Calculated properties

When UCdCa2S6 (R3) is calculated with r²SCAN+rVV10, the theoretical least direct gap is 1.30 eV and the theoretical band gap with spin-orbit coupling is 1.11 eV.
When Au2PdF8 (C2/m) is calculated with r²SCAN+rVV10, the energy above hull is 112 meV/atom, the cohesive energy is 2.89 eV/atom, the density is 6.95 g/cm³ and the formation energy with spin-orbit coupling is -1.156 eV/atom.
We ran DFT (r2SCAN) on Mg6Rh5Zn (Immm) and found that its elastic constant (C11) is 206 GPa, its elastic constant (C12) is 91.2 GPa, its elastic constant (C13) is 54.5 GPa, its elastic constant (C22) is 151 GPa, its elastic constant (C23) is 96.9 GPa and its elastic constant (C33) is 202 GPa.
We ran r²SCAN+rVV10 on C20H14O10Zn (P-1) and found that its energy above hull is 190 meV/atom, its cohesive energy is 5.31 eV/atom and its density is 1.93 g/cm³.
When PtAgLa2O6 (C2/m) is calculated with DFT (r2SCAN), the hole mass (along b) is 2.8 m_e, the hole mass (at 16° from [10−1]) is 3.5 m_e and the hole mass (at 21° from [101]) is 8.3 m_e.
We ran DFT (r2SCAN) on Zn2Cu2Sr3As4 (P-3m1) and found that its elastic constant (C11) is 140 GPa, its elastic constant (C12) is 34.6 GPa, its elastic constant (C13) is 30.4 GPa, its elastic constant (C33) is 103 GPa, its elastic constant (C44) is 33.8 GPa and its elastic constant (C14) is -3.6 GPa.
When NiCa2Ge3 (Fmmm) is calculated with DFT (r2SCAN), the states at the Fermi level per eV per atom of its element (Ca 3d) is 0.27, the states at the Fermi level per eV per atom of its element (Ni 3d) is 0.58, the states at the Fermi level per eV per atom of its element (Ge 4s) is 0.009 and the states at the Fermi level per eV per atom of its element (Ge 4p) is 0.35.
When Zr2ZnLaN4 (Cmcm) is calculated with DFT (r2SCAN), the mean Bader charge (La) is 1.85 e, the mean Bader charge (Zn) is 0.93 e, the mean Bader charge (Zr) is 2.16 e and the mean Bader charge (N) is -1.78 e.
We ran DFT (r2SCAN) on Al2Ir2Ca3 (Pbcm) and found that its formation energy is -0.62 eV/atom.
When LaCaSb (I4/mmm) is calculated with r²SCAN+rVV10, the net magnetic moment is 0.00 μB/atom.
When InIrLa2 (Cmcm) is calculated with DFT (r2SCAN), the interband ε2 (3 eV) is 12 and the interband ε2 (5 eV) is 8.8.
When AmAgFr2Cl6 (Fm-3m) is calculated with r²SCAN+rVV10, the volume is 31.3 Å³/atom.
We ran DFT (r2SCAN) on RbCuUS4 (P-1) and found that its mean Bader charge (Rb) is 0.84 e, its mean Bader charge (Cu) is 0.53 e, its mean Bader charge (U) is 2.15 e and its mean Bader charge (S) is -0.88 e.
When copper sulphate (CuSO4) (P21/m) is calculated with r²SCAN+rVV10, the hole density of states mass is 7.1 m_e, the effective density of valence states at 300 K is 4.8e+20 per cm³ and the distance to the next valence band of its spin is 0.00 eV.
When Ir6FeTi5 (Immm) is calculated with DFT (r2SCAN), the field gradient Vzz (Fe) is 5.25 ×10²¹ V/m² and the field gradient's asymmetry (Fe) is 0.09.
When Cu2Mg6La (P4/mmm) is calculated with DFT (r2SCAN), the plasma frequency is 5.52 eV, the rms Fermi velocity is 7.01 ×10⁵ m/s, the resistivity times mean free path is 12.0 ×10⁻¹⁶ Ω m², the lowest plasma frequency is 4.63 eV, the highest plasma frequency is 5.92 eV and the resistivity times mean free path along best axis is 10.6 ×10⁻¹⁶ Ω m².